Simulation summary

With LAK on r2SCAN geometries, we obtain for an O atom (bonded to 2 In and 2 Zn; 2.82 Å from the defect) at an O vacancy holding one H (charge +1; as H on metal; the missing O was bonded to 1 In, 1 Ga and 2 Zn; nearest metals Ga at 1.9 Å, Zn at 2.0 Å, In at 2.3 Å, Zn at 2.6 Å and Ga at 3.5 Å) in InGaZnO<sub>4</sub> in a low-density amorphous state at 5.53 g/cm³ (remark: such values missed their lab check; a learned potential made the glass) an electric quadrupole coupling constant C_Q of the O-17 nucleus of 2.05 MHz.